First-principles data

With HSE06 at r2SCAN's lattice, we obtain for interstitial N in 4H-SiC [P63mc] (4H polytype, charge +1, C1 but nearly Cs symmetry) a nitrogen–carbon bond distance in the defect center of 1.315 Å. Calculations on an N atom (bonded to C and N, and to Mo of the surface) of intact adsorbed 1,2,4-triazole on clean Mo(110) (0.89 nm⁻² coverage) with r2SCAN+rVV10 yield a d(N–C) of 1.38 Å, a r(N-N) of 1.46 Å, an adsorbate–substrate bond distance d(N–Mo) of 2.16 Å and a vertical position with respect to the top non-H surface atom prior to adsorption of 2.2 Å. Calculations on an N atom (in C6H20HfLaN3O2; bonded to 2 C, Hf and La) of the adsorbed product of the step La-O-H* + Hf(NMe2)4 → La-O-Hf(NMe2)3* + HNMe2 (earlier: LaCp3 binds at O-H and loses Cp as CpH, then H2O replaces the grafted group's Cp with OH, releasing CpH (twice)) on α-cristobalite SiO2(101) slab with single (Q3) silanols at a coverage of 4.9 nm⁻² (0.61 nm⁻² coverage) with r2SCAN+rVV10 (remark: the product may have lower forms) yield a d(N–C) of 1.46 Å, a d(N–Hf) of 2.14 Å, a d(N–La) of 2.77 Å and a vertical position with respect to the top non-H surface atom prior to adsorption of 3.2 Å. With r2SCAN+rVV10, we obtain for an N atom (bonded to 2 C and Ta, and to Si of the surface) of intact adsorbed Ta(NMe2)5 on clean CoSi2(111) surface with Si–Co–Si trilayer termination (0.91 nm⁻² coverage) (remark: at best metastable, as a reacted form is lower) a d(N–C) of 1.49 Å, a d(N–Ta) of 2.37 Å, an adsorbate–substrate bond distance d(N–Si) of 1.95 Å and a vertical position with respect to the top non-H surface atom prior to adsorption of 2.2 Å.